DFT results

Task: estimate the HSE06-D3(BJ)//r2SCAN+rVV10 result for the etch step CF4(g) → CF3 (on 1 O) + F (on 1 Hf) (CF4 breaking its C-F bond) on amorphous HfO$_2$ with an unpassivated surface (periodic surface cell, 1.19 nm² in area) (remark: not checked against measurements; one patch of a glass that a learned potential made).
Answer: adsorption energy before reaction (negative if bound) -0.34 eV and reaction energy (from the separated reactants to the product) -2.02 eV

Task: estimate the r2SCAN+rVV10 result for the reaction H(g) + Cl* → HCl(g) (abstraction by a radical) at a surface Si atom on Cl/Si(001)-(2×1) (slab model with a 2.36 nm² lateral cell) (remark: not checked against measurements).
Answer: adsorption energy before reaction (negative if bound) -0.07 eV, reaction energy (from the separated reactants to the separated products) -0.37 eV, reaction energy (from the separated reactants to the adsorbed products, before desorption) -0.55 eV and desorption energy of the gaseous product 0.18 eV

Task: estimate the rev-vdW-DF2//r2SCAN+rVV10 result for the reaction O-AlMe2* + O3 → O-AlMe(CH2-OOOH)* (oxidant's insertion; following O-H* + AlMe3 → O-AlMe2* + CH4; the grafted Al is bonded to one O and one OH of the surface) on alpha-cristobalite SiO$_2$ (101) surface, single silanol coverage 4.9 /nm² (slab model with a 1.63 nm² lateral cell) (remark: not checked against measurements).
Answer: adsorption energy before reaction (negative if bound) -0.43 eV and reaction energy (from the separated reactants to the product) -1.68 eV

Task: estimate the ωB97M-V//r2SCAN+rVV10 with a CCSD(T) cluster correction result for the reaction GaCl3(g) + H* → GaCl2* + HCl(g) (exchange with a surface group; the two bonds swap partners) at a surface Ge atom next to Si on H-covered Si(001)-2×1 (2.36 nm² cell) (remark: not checked against measurements).
Answer: adsorption energy before reaction (negative if bound) -0.69 eV, reaction energy (from the separated reactants to the separated products) -0.03 eV, reaction energy (from the separated reactants to the adsorbed products, before desorption) -0.35 eV and desorption energy of the gaseous product 0.33 eV

Q: What does ωB97M-V//r2SCAN+rVV10 with a CCSD(T) cluster correction give for the reaction SnH4(g) + H* → SnH3* + H2(g) (exchange with a surface group; the two bonds swap partners) at a surface Ge atom on H-covered Ge(110) (slab model with a 1.36 nm² lateral cell) (remark: not checked against measurements)?
A: The adsorption energy before reaction (negative if bound) is -0.23 eV.

Task: estimate the RPBE//r2SCAN+rVV10 result for the reaction O-H* + Hf(NMe2)4 → O-Hf(NMe2)3* + HNMe2 (first ligand exchange) on hydroxylated wurtzite ZnO(0001) (5.6 bridging OH nm⁻²) (slab model with a 1.08 nm² lateral cell) (remark: not checked against measurements; the polar slab has an unscreened field).
Answer: adsorption energy before reaction (negative if bound) -0.24 eV, reaction energy (from the separated reactants to the separated products) -0.87 eV, reaction energy (from the separated reactants to the adsorbed products, before desorption) -0.75 eV and desorption energy of the gaseous product -0.12 eV

Task: estimate the rev-vdW-DF2//r2SCAN+rVV10 result for the reaction SiF4(g) → SiF3* + F* (dissociative adsorption; SiF3 goes to the C atom and F to the Si atom) at an atom of a step's edge and a top atom bonded to it (bare C and bare Si) on otherwise H-terminated 4H-SiC(0001) with bilayer steps (slab model with a 2.62 nm² lateral cell) (remark: not checked against measurements).
Answer: adsorption energy before reaction (negative if bound) -0.28 eV and reaction energy (from the separated reactants to the product) -2.40 eV